Calculated properties

1. orthorhombic Ba1 Ca1 Mg4 Sb4 (space group Cmmm): HSE06 hybrid DFT calculated VBM–CBM gap 0.65 eV
2. orthorhombic Ba1 Ga2 Ni1 (space group Cmcm), applied [001]–[010] shear of +2.25%: DFT-LDA density of states N(E) averaged over approximately E$_F$ ± 0.2 eV 0.598 states/eV per atom